DFT results

Q: What does ωB97X-D3(BJ) give for gas-phase ligand exchange between TiHF3 and SiH4 to form TiH2F2 and SiH3F?
A: The Ti-F distance (reacting bond in the first reactant) is 1.75 Å, the Ti-F Mayer bond order (reacting bond in the first reactant) is 0.98, the Hirshfeld charge on the Ti in the first reactant is 0.75 e, the Si-H distance (reacting bond in the second reactant) is 1.48 Å, the Si-H Mayer bond order (reacting bond in the second reactant) is 0.96 and the Hirshfeld charge on the Si in the second reactant is 0.29 e.